{"compound": "trigonal RbGeBiI6", "space_group": "P312, #149", "method": "HSE06 hybrid DFT", "calculated bandgap [eV]": 3.05}
{"compound": "orthorhombic IrF4", "space_group": "Fdd2, #43", "system": "(100) plane strained biaxially by -1%", "method": "HSE06 hybrid DFT", "calculated bandgap [eV]": 1.76}
{"compound": "monoclinic CH6N4O4", "space_group": "P21/c, #14", "system": "at 8 GPa", "method": "TASK", "calculated bandgap [eV]": 2.28}
{"compound": "rhombohedral LiHgSeH", "space_group": "R-3m, #166", "method": "PBEsol0", "calculated bandgap [eV]": 2.30}
{"compound": "C15 ZrFe2", "method": "WC", "calculated bandgap [eV]": 0.00}
{"compound": "rhombohedral Li4NCl", "space_group": "R-3m, #166", "system": "(10-10) plane strained biaxially by -1.5%", "method": "PBE0@PBE", "calculated bandgap [eV]": 3.51}
{"compound": "tetragonal Sr2PdH4", "space_group": "I4/mmm, #139", "method": "SCAN+rVV10", "calculated bandgap [eV]": 1.07}
{"compound": "hexagonal TaS2", "space_group": "P-6m2, #187", "method": "rev-vdW-DF2", "calculated bandgap [eV]": 0.00}
{"compound": "tetragonal Cu4Si", "space_group": "I4/m, #87", "system": "under uniaxial strain of +0.5% in the [110] direction", "method": "HSE12", "calculated bandgap [eV]": 0.00}
{"compound": "MgSiO3 post-perovskite", "space_group": "Cmcm", "system": "-3% biaxial strain in the (001) plane", "method": "r2SCAN meta-GGA", "calculated bandgap [eV]": 6.57, "measured": "unstrained MgSiO3 (enstatite, Pbca): band gap 8.8 eV (300 K, normal-incidence specular reflectance)"}
{"compound": "Sc2Co2Al", "space_group": "Immm", "method": "HSE06 hybrid DFT", "calculated bandgap [eV]": 0.00}
{"compound": "tetragonal La2Mn3ZnSi4", "space_group": "P-4m2, #115", "method": "r2SCAN meta-GGA", "calculated bandgap [eV]": 0.00}
{"compound": "tetragonal Nd2CoO4", "space_group": "I4/mmm, #139", "method": "HSE06 hybrid DFT", "remark": "doubtful: the run may have ended in a false, metastable or unconverged electronic or spin state", "calculated bandgap [eV]": 0.00}
{"compound": "Y3SiC", "space_group": "Pm-3m", "method": "DFT-LDA", "calculated bandgap [eV]": 0.00}
{"compound": "ε-Ti2N", "space_group": "P42/mnm, #136", "method": "HSE06 hybrid DFT", "calculated bandgap [eV]": 0.00}
{"compound": "rhombohedral La2NiHfO6", "space_group": "R-3, #148", "method": "HSE06 hybrid DFT", "remark": "not the ground state", "calculated bandgap [eV]": 5.10}
{"compound": "trigonal TeP2O6F2", "space_group": "P-3, #147", "system": "(0001) plane strained biaxially by +2%", "method": "DFT-LDA", "calculated bandgap [eV]": 3.69}
{"compound": "Au4Cu3Zn", "space_group": "I4/mmm", "method": "HSE06 hybrid DFT", "calculated bandgap [eV]": 0.00}
{"compound": "trigonal Ni3CuAl2", "space_group": "P3m1, #156", "system": "under biaxial strain of +2.4% in the (11-20) plane, other dimensions fixed", "method": "DFT-LDA", "calculated bandgap [eV]": 0.00}
{"compound": "orthorhombic Pd6AlPb", "space_group": "Amm2, #38", "method": "r2SCAN meta-GGA", "calculated bandgap [eV]": 0.00}
{"compound": "monoclinic SnHfSSe3", "space_group": "Pm, #6", "method": "rev-vdW-DF2", "calculated bandgap [eV]": 0.00}
{"compound": "chalcopyrite CuBSe2", "space_group": "I-42d", "system": "+0.5% biaxial strain in the (100) plane", "method": "GLLB-SC", "calculated bandgap [eV]": 2.74}
{"compound": "Tl4CdHgS4", "space_group": "P2/m", "method": "WC", "calculated bandgap [eV]": 0.60}
{"compound": "Pb2CoNbO6", "space_group": "Fm-3m", "method": "HSE06 hybrid DFT", "calculated bandgap [eV]": 2.70}
{"compound": "GaAl4BP6", "space_group": "Cm", "method": "r2SCAN meta-GGA", "calculated bandgap [eV]": 1.34}
{"compound": "cubic NaSrGeNbO6", "space_group": "F-43m, #216", "system": "at the lattice parameters of NaSrSnNbO6", "method": "HSE06 hybrid DFT", "calculated bandgap [eV]": 3.90}
{"compound": "orthorhombic Y3Li4Ge4", "space_group": "Immm, #71", "system": "at the lattice parameters of Y3Cu4Ge4", "method": "HSE06 hybrid DFT", "calculated bandgap [eV]": 0.00}
{"compound": "trigonal Cs2NaMnH6", "space_group": "P-3m1, #164", "system": "all spins aligned parallel", "method": "HSE06 hybrid DFT", "calculated bandgap [eV]": 2.51}
{"compound": "monoclinic Ca2YRuO6", "space_group": "C2/m, #12", "system": "at the lattice parameters of Ca2ScRuO6", "method": "HSE06 hybrid DFT", "calculated bandgap [eV]": 2.06}
{"compound": "orthorhombic ordered In0.75Ga0.25P0.5As0.5", "space_group": "Cmm2, #35", "method": "GW (G₀W₀@HSE06)", "calculated bandgap [eV]": 1.16}
{"compound": "orthorhombic CO2", "space_group": "Pbcn, #60", "system": "under biaxial strain of -2.25% in the (100) plane, other dimensions fixed", "method": "r²SCAN0", "calculated bandgap [eV]": 9.50}
{"compound": "tetragonal CaAg2Se4", "space_group": "I41/a, #88", "method": "GAM", "calculated bandgap [eV]": 0.00}